Calculated properties

amorphous mixed oxide of indium, gallium and zinc in the atomic proportions 3:1:2, O atom (bonded to 1 In and 2 Ga; 2.87 Å from the defect) at an O vacancy holding two H (charge 0; as two H on metals; the missing O was bonded to 2 In, 1 Ga and 1 Zn; nearest metals In at 2.1 Å, In at 2.1 Å, Ga at 2.3 Å, Zn at 2.8 Å and Ga at 3.3 Å) by HSE06 on r2SCAN geometries (remark: such values missed their lab check; a learned potential made the glass; includes a lasting rearrangement of the glass) → ¹⁷O quadrupolar coupling constant C_Q 4.83 MHz